DFT results

nonpolar o-phase (Pbcn) HfO2 (001) film with 6 layers of metal ions and vacuum on both sides, 1 adsorbed H2O per face per 28 Å² surface unit cell, indices based on a 4.9 × 5.7 × 5.2 Å unit cell by one-shot HSE06 on r²SCAN+rVV10 orbitals and geometries (remark: not checked against measurements) -> formation energy relative to monoclinic P21/c bulk and gas-phase H2O at 0 K 271.4 meV per cation, energy of the uncleaved crystal above the bulk monoclinic phase (space group P21/c) 65.4 meV per cation
OH⁻-induced Si–C bond scission in SiF3–CH3 (low-k OSG cluster model) in aqueous solution, microsolvated by 3 extra waters, 1 mol/L etchant, associative route by ωB97M-V/SMD//B3LYP-D4 (remark: this method missed its lab check) -> Gibbs energy of activation at 25 °C taken as the largest increase from the reactants or any preceding minimum 140.0 kJ/mol, log10 of the Eyring rate constant per bond (s⁻¹) at 25 °C and 1 M etchant -11.7, per-bond log_10(k_TST/L mol⁻¹ s⁻¹) at 25 °C in the dilute limit -3.5
the reaction cyclo[C(CH3)CH2CH2CH2CH2]* → cyclo[C(CH3)CH2CH2CH2CH]* + H* on Pt(111) by harmonic transition-state theory on r²SCAN+rVV10//rev-vdW-DF2 (remark: the same calculation in rev-vdW-DF2 missed its lab check on barriers) -> log10(k_f/s⁻¹) at 200 °C 8.8, log10(k_f/s⁻¹) at 300 °C 9.5, log10(k_f/s⁻¹) at 400 °C 10.0, log10 of the backward rate constant in site⁻¹ s⁻¹ at 300 °C and unit coverages 3.8
formation of 2 O* from surface-bound O2 on the (111) facet of Ir with an adlayer of 3.1 acetylacetonate ligands per nm², 1.61 nm² cell, acac: acetylacetonate by r²SCAN+rVV10//rev-vdW-DF2 (remark: not checked against measurements; the layer rearranges into a lower form than its reference; an adsorbed state may be short-lived; the layer has a lower arrangement that the search missed; the search may have missed a lower arrangement of the layer) -> ΔE of reaction with adsorbates at infinite separation -2.44 eV
A-lanthanum sesquioxide, zirconium hopping between interstitial positions, path: the lowest for long-range travel within one plane, charge +4 by GGA-PBEsol (remark: not checked against measurements) -> lowest eigenvalue of the saddle-point elastic dipole tensor relative to the orientation-averaged ground state (positive for lattice expansion) -0.5 eV, middle principal value of the elastic dipole difference between the transition state and the orientational average of the ground state, positive for expansion 5.4 eV, maximum eigenvalue of the elastic dipole difference P_saddle − ⟨P_gs⟩, with ⟨ ⟩ the average over orientations (positive = expansive) 8.7 eV
Cu(110) (clean surface), reaction [C4H9S]* + Hf(NMe2)4 → NMe2* + [C4H9S]Hf(NMe2)3 (Hf(NMe2)4 = tetrakis(dimethylamido)hafnium) at a full inhibitor layer of butanethiol (bound by BuSH → C4H9S* + ½ H2; 5.6 per nm²), less one molecule per cell,, 1.08 nm² surface unit cell by r²SCAN+rVV10 (remark: not checked against measurements; a surface atom is drawn up, over an unknown barrier) -> reaction energy from the separated reactants to the separated products 2.24 eV
α-aluminum(III) oxide, V_Al-F_O complex, energetically preferred configuration in each charge state by DD-r²SCAN (remark: not checked against measurements) -> relaxation volume ΔV_rel of the -2 charge state, Fermi energy at the valence band edge 4.3 Å^3, defect relaxation volume in charge state -2 at E_F = E_CBM -11.8 Å^3, dE_f/dε_∥ ((001) biaxial strain, tension positive, charge state -2, E_F = E_VBM) -208 meV/%, rate of change of the formation energy with uniaxial-stress tensile strain along [100], q = -2, Fermi energy at the valence band edge, lowest value over orientations -81 meV/%, upper limit over orientations of the formation energy vs. tensile strain slope, uniaxial stress along [100], charge -2, Fermi energy at the valence band edge -62 meV/%
elementary step Al(CH3CH(CH2)CH3)3F* → Al(CH3CH(CH2)CH3)2F* + CH3CH(CH2)CH3* over the Al-terminated (100) surface of RuAl by harmonic transition-state theory on rev-vdW-DF2 (remark: this method missed its lab check on barriers; only an estimate, as no saddle converged) -> log10(k_f/s⁻¹) at 200 °C 2.7, log10(k_f/s⁻¹) at 300 °C 4.5, log10(k_f/s⁻¹) at 400 °C 5.8, log10 of the backward rate constant in site⁻¹ s⁻¹ at 300 °C and unit coverages 2.0
W(110) (clean surface), dimethylbis(methylcyclopentadienyl)hafnium adsorbed on a full inhibitor layer of aniline (bound by aniline → C6H6N* + ½ H2; 2.0 per nm²), less one molecule per cell,, 10 Pa gas pressure, 1.48 nm² cell by transition-state theory on r²SCAN+rVV10 (remark: not checked against measurements; with estimated vibrations) -> log10 of the equilibrium fractional coverage by the intact molecule at 250 °C, ignoring reactions -0.2
NaCl-type AlN with Sc substituting 50% of the cations, zero stress, one Al24Sc24N48 special quasirandom structure (SQS) by GGA-PBEsol (remark: the same calculation in r2SCAN+rVV10 missed its lab check) -> total energy difference with respect to the wurtzite phase -171.3 meV per formula unit
gas-phase reaction Mo(NtBu)2(OiPr)2 → Mo(NtBu)2(OH)(OiPr) + propene by transition-state theory on PBE0-D3(BJ) (remark: not checked against measurements) -> log10 of the first-order rate coefficient at the high-pressure limit, in s⁻¹, at 200 °C -12.5, log10 of the first-order rate coefficient at the high-pressure limit, in s⁻¹, at 300 °C -7.9, log10 of the first-order rate coefficient at the high-pressure limit, in s⁻¹, at 400 °C -4.6
*Al(CH3CH(CH2)CH3)3I + *TaI4 → *Al(CH3CH(CH2)CH3)2I + *Ta(CH3CH(CH2)CH3)I4 over Al3Ta(110) (Al-terminated) by r²SCAN+rVV10//rev-vdW-DF2 (remark: the same calculation in rev-vdW-DF2 missed its lab check; a lower path, on which other bonds change too, may exist; further bonds break past the saddle) -> transition-state energy relative to the separately adsorbed reactants 2.46 eV
SiH3I* ⟶ SiH2I* + H* dissociation on the mixed Ru/Si-terminated (110) facet of RuSi (CsCl type) by harmonic transition-state theory on RPBE//rev-vdW-DF2 (remark: a pose with a barely broken bond is lower; it probably has a faster way to split) -> log10(k_f/s⁻¹) at 200 °C 10.1, log10(k_f/s⁻¹) at 300 °C 10.7, log10(k_f/s⁻¹) at 400 °C 11.1
gas-phase reaction WOCl4 → WOCl3 + Cl by PBE0-D3(BJ) -> Δ_rH(298 K) 286.5 kJ/mol, Δ_rS(298 K, 1 bar) 162 J/(mol K)
non-crystalline Si3N4 with surface concentrations [NH2] = 4.3 nm⁻² and [NH] = 4.3 nm⁻², etch step (*N)3Si(NH2) + HF(g) + H2O(g) → (*N)2SiF(NH2) + *NH + H2O(g) (HF breaking the Si-N back bond, with H2O as the proton's relay), at the silicon atom originally bound to nitrogen at 1.72, 1.75, 1.77 and 1.77 Å, with the 1.77 Å bond being cleaved, 1.16 nm² slab model by r²SCAN+rVV10 (remark: not checked against measurements; one patch of a glass that a learned potential made; one site of one small amorphous model; the surface is metastable, as it has a lower form) -> combined adsorption energy E_ads of both molecules in the pre-reaction complex (negative if favourable) -1.40 eV
TiGeSb in P4/nmm, r2SCAN structure by GGA-PBEsol -> a-axis ρ₀λ figure of merit in the constant-mean-free-path approximation 12.7 ×10⁻¹⁶ Ω m², product of bulk resistivity and electron mean free path for current along c, with constant mean free path 47.8 ×10⁻¹⁶ Ω m², resistivity scaling figure of merit ρλ (constant-λ approximation, from orientation-averaged σ) 16.9 ×10⁻¹⁶ Ω m²
O vacancy with 2 added H atoms near the amorphous Al2O3/amorphous In3GaZn2O8 interface, 5.2 Å into the a-Al2O3 from interface 1 by HISS (remark: one site in one model; a nearby site is lower; a lower state of another sort isn't counted; a lower structure may be missing; the passivant doesn't stay bonded at the defect; not checked against measurements) -> passivation reaction energy at the midgap Fermi level of amorphous In3GaZn2O8, chemical potential set by H2 molecules (negative if exothermic) -2.13 eV
molybdenum at the Σ7 (21-30)[0001] symmetric tilt grain boundary in hcp ruthenium, X_Ru substitutional at the GB, distance to GB plane 2.3 Å, one X atom per 0.61 nm² by r2SCAN meta-GGA (remark: this method missed its lab check) -> energy change on moving the solute from a substitutional site in bulk Ru to the segregation site -0.26 eV
Si–C bond cleavage in the SiC or SiCO cluster model Si(OH)3-CH2SiH3 by H3PO4 in aqueous solution, 3 additional explicit water molecules, 1 M etchant, dissociative pathway by PBE0-D3(BJ)/SMD//B3LYP-D4 (remark: this method missed its lab check; the change with temperature is unreliable) -> log10 of the Eyring rate constant per bond (s⁻¹) at 80 °C and 1 M etchant -9.0, log10 of the Eyring rate constant per bond (s⁻¹) at 160 °C and 1 M etchant -6.9
decomposition of chemisorbed or physisorbed CH3CH(CH3)NC(CH3)NC(CH2)CH3 to surface-bound CH3CH(CH3)NC(CH3)NC(CH)CH3 and H on Al/Ni-terminated NiAl(110) by rev-vdW-DF2 (remark: not checked against measurements) -> ΔE of reaction with adsorbates at infinite separation -0.14 eV
Si(100)-(2×1) with H-Si-Si-H surface dimers (one H per dimer atom), inhibitor layer of ethanol (bound by EtOH → C2H5O* + H*, opening a bond of the surface), 0.8 molecules per nm² in a 1.18 nm² surface cell by r²SCAN+rVV10 (remark: this layer may not form) -> energy of the highest occupied electronic state of the slab with respect to the vacuum level -4.96 eV, LUMO energy of the slab relative to the vacuum level -3.24 eV
amorphous InGaZnO4, In atom (bonded to 5 O; to 4 O without the defect; 3.04 Å from the defect) at an O vacancy holding one H (charge +1; as H on metal; the missing O was bonded to 2 In and 1 Ga; nearest metals Ga at 1.8 Å, In at 2.2 Å, In at 3.0 Å, Ga at 3.7 Å and Ga at 3.7 Å) by r2SCAN meta-GGA (remark: not checked against measurements; a learned potential made the glass; without the cell's charged background, about 0.2 eV higher per unit of positive charge; with the core hole its sign may differ) -> In 1s BE shift (initial state only) vs. mean In BE of the defect-free film 0.01 eV, In 1s binding energy shift in the initial-state approximation, relative to the same atom without the defect 0.15 eV
amorphous SiO2 surface bearing 4.1 OH groups per nm², ZrCl4 adsorbed on a full inhibitor layer of (dimethylamino)trimethylsilane (bound by SiMe3(NMe2) + H* → SiC3H9* + C2H7N; 2.8 per nm²), less one molecule per cell,, 10 Pa gas pressure, 1.45 nm² cell by transition-state theory on HSE06-D3(BJ)//r²SCAN+rVV10 (remark: not checked against measurements; one patch of a glass that a learned potential made; the slab has a lower form; with estimated vibrations) -> log10 of the equilibrium fractional coverage by the intact molecule at 250 °C, ignoring reactions -3.5
MoSi2 in I4/mmm, randomly placed Si atoms on Mo sites, 3.2 per 100 lattice sites, or 10% of the Mo sites by LDA on PBEsol geometries -> g(E_F), electronic density of states per atom at the Fermi level 0.24 states/(eV atom)
amorphous In-Ga mixed oxide with a molar In-to-Ga ratio of 1:1, O atom (bonded to 2 In and 1 Ga; 3.86 Å from the defect) at interstitial H (charge -1; as a hydroxyl; nearest metals Ga at 2.3 Å, In at 2.5 Å, In at 2.7 Å, In at 2.7 Å and In at 2.9 Å) by r2SCAN meta-GGA (remark: not checked against measurements; a learned potential made the glass; metals trap two of the electrons, and in HSE06 such forms are almost never as stable as charge +1; without the cell's charged background, about 0.2 eV higher per unit of positive charge; with the core hole its sign may differ) -> O 1s BE shift (initial state only) vs. mean O BE of the defect-free film -0.03 eV, O 1s binding energy shift in the initial-state approximation, relative to the same atom without the defect -0.04 eV
gas-phase dissociative electron attachment e⁻ + MoO(NMe2)2 → MoO(NMe2) + NMe2⁻ by B2GP-PLYP-D3(BJ)//ωB97X-D3(BJ) (remark: not checked against measurements) -> thermochemical onset at 0 K 3.04 eV
reaction SiOC(CH3)(CHC(CH3)(O))* → acac* + Si* on Si-terminated CoSi2(111), acac: acetylacetonate by r²SCAN+rVV10//rev-vdW-DF2 (remark: not checked against measurements) -> ΔE of reaction with adsorbates at infinite separation 0.35 eV
free pair of neutral titanium and krypton atoms, ΔE = E_pair − ΣE_atom, lowest electronic state identified by scalar-relativistic Hartree-Fock (remark: not checked against measurements) -> interatomic potential at 0.25 Å 8485.8 eV, interatomic potential at 0.3 Å 5560.0 eV, interatomic potential at 0.35 Å 3868.3 eV, interatomic potential at 0.4 Å 2675.6 eV, interatomic potential at 0.45 Å 1880.6 eV, interatomic potential at 0.5 Å 1365.9 eV
gaseous GaMe(StBu), name: (tert-butanethiolato)(methyl)gallium by ωB97M-V//ωB97X-D3(BJ) (remark: not checked against measurements) -> EA_ad 1.67 eV
gaseous ZrCl2I, name: dichloroiodozirconium by CCSD(T)//ωB97X-D3(BJ) (remark: not checked against measurements; probably a little low, as the bonds to iodine come out too short) -> vertical EA 1.36 eV
H-covered 3C-SiC(001)-2×1, band of the bend of SiH bonded to two C and Si (the higher in wavenumber of 2 such; one mode per cell) at the reacting site after the step CH3(g) + H* → CH4(g) (at a surface Si atom), 1.5 nm² supercell by GGA-PBEsol (remark: not checked against measurements; the product may have lower forms; less sure, as it couples to atoms that were held) -> IR intensity per cell from the dynamic dipole normal to the surface 0.0 km/mol
scission of TiHF3* into TiF3* and H* on γ-TiAl(110) terminated by Al by RPBE//rev-vdW-DF2 (remark: this method puts whole depositions too far uphill; may include the slab's own magnetism) -> ΔE of reaction with adsorbates at infinite separation 0.10 eV